Ba2MgSeO6 (space group Fm-3m) by HSE06 (remark: doubtful: it includes the strain energy of another functional's geometry) => E<sub>form</sub> -2.1 eV per atom
hexagonal copper monosulfide by rSCAN (remark: doubtful: it includes the strain energy of another functional's geometry) => E<sub>form</sub> -0.3 eV per atom; vs experiment: formation enthalpy -53.1 kJ/mol (covellite, 298.15 K)
P<sub>4</sub>SiSe<sub>8</sub> (space group F-43m, cubic) by HSE06 (remark: doubtful: it includes the strain energy of another functional's geometry) => E<sub>form</sub> 0.0 eV per atom
Nb<sub>5</sub>Al<sub>3</sub>C (space group P6<sub>3</sub>/mcm, hexagonal) by PBEsol => E<sub>form</sub> -0.4 eV per atom
LiRuC<sub>2</sub>O<sub>6</sub> (space group R-3, rhombohedral) by rMS-RPBEl (remark: doubtful: it includes the strain energy of another functional's geometry) => E<sub>form</sub> -1.2 eV per atom
Sc<sub>2</sub>RuPt (space group Fm-3m, cubic) by PET-OMat-S (machine-learned potential) => E<sub>form</sub> -0.9 eV per atom
Nb2ZrGeO8 (space group I-42m) by r²SCAN => E<sub>form</sub> -2.7 eV per atom
Ti<sub>5</sub>Hf (space group Amm2, orthorhombic) by PET-OMat-S (machine-learned potential) => E<sub>form</sub> 0.0 eV per atom
MgPtGa (space group P-62m, hexagonal) by PBEsol => E<sub>form</sub> -0.7 eV per atom
TiVNbN<sub>3</sub> (space group P3m1, trigonal) by SCAN => E<sub>form</sub> -1.4 eV per atom
LaRuAuGa<sub>2</sub> (space group P4/nmm, tetragonal) by PBEsol => E<sub>form</sub> -0.5 eV per atom
Ca<sub>2</sub>ScNbO<sub>6</sub> (space group Fm-3m, cubic) by PBEsol => E<sub>form</sub> -3.1 eV per atom
VCo4Ga3 (space group Cmcm) by PET-OMat-S (machine-learned potential) => E<sub>form</sub> -0.3 eV per atom
Ca<sub>3</sub>In<sub>2</sub>As<sub>4</sub> (space group C2/m, monoclinic) by SOGGA => E<sub>form</sub> -0.7 eV per atom
Y<sub>2</sub>Mn<sub>3</sub>CoSi<sub>4</sub> (space group P-4m2, tetragonal) by r²SCAN (remark: doubtful) => E<sub>form</sub> -0.7 eV per atom
PtPd3P (space group C2/m) by HSE06 (remark: doubtful: it includes the strain energy of another functional's geometry) => E<sub>form</sub> -0.5 eV per atom
BaZrPb<sub>2</sub>O<sub>6</sub> (space group P4mm, tetragonal) by HSE06 => E<sub>form</sub> -2.1 eV per atom
Cd<sub>5</sub>MgS<sub>5</sub>Se (space group Cm, monoclinic) by PET-OMat-S+D3(BJ) (machine-learned potential) => E<sub>form</sub> -0.8 eV per atom
Hf<sub>3</sub>VSe<sub>8</sub> (space group R-3m, rhombohedral) by rev-vdW-DF2 => E<sub>form</sub> -1.1 eV per atom
Sc2CoAgAl4 (space group Amm2) by SevenNet-0 (machine-learned potential) => E<sub>form</sub> -0.5 eV per atom
cubic Ba₂CoSeO₆ (space group Fm3̄m, #225) by r²SCAN => E<sub>form</sub> -1.8 eV per atom
InAl<sub>5</sub>As<sub>3</sub>P<sub>3</sub> (space group P3m1, trigonal) by r²SCAN => E<sub>form</sub> -0.6 eV per atom
FeBi2F8 (space group C2/m) by r²SCAN => E<sub>form</sub> -2.5 eV per atom
BaAgCuBi<sub>2</sub> (space group P4/nmm, tetragonal) by LDA => E<sub>form</sub> -0.4 eV per atom
Pt<sub>3</sub>ZrTeSe<sub>7</sub> (space group P3m1, trigonal) by r2SCAN+D3(BJ) => E<sub>form</sub> -0.7 eV per atom
RbLuTe2 (space group P63/mmc) by r2SCAN+SOC => E<sub>form</sub> -1.6 eV per atom
ordered Sr<sub>0.5</sub>Ca<sub>0.5</sub>LaAgTe<sub>3</sub> (space group Pm, monoclinic) by HSE06 => E<sub>form</sub> -1.5 eV per atom
RePt5 (space group P-62m) by r2SCAN-L => E<sub>form</sub> 0.0 eV per atom
orthorhombic SRO by MACE-MPA-0 (machine-learned potential) => E<sub>form</sub> -1.9 eV per atom
FeCo<sub>4</sub>Ga<sub>3</sub> (space group R-3m, rhombohedral) by r²SCAN (remark: doubtful: it includes the strain energy of another functional's geometry) => E<sub>form</sub> -0.2 eV per atom
La<sub>6</sub>MoO<sub>12</sub> (space group R-3, rhombohedral) by PBEsol => E<sub>form</sub> -3.2 eV per atom
Mn<sub>2</sub>FePd<sub>9</sub> (space group P-3m1, trigonal) by rVV10 (remark: doubtful: it includes the strain energy of another functional's geometry) => E<sub>form</sub> -0.1 eV per atom